compound; space group; functional; bulk modulus [GPa]
Mg2Ag3Ga; Cmmm; r2SCAN; 74
Ge₃Mg₂O₈; C2/m; r2SCAN; 162
AuSiV₆; Pm3̄; r2SCAN+rVV10; 210
NaBa3IrO6; R-3c; r2SCAN; 94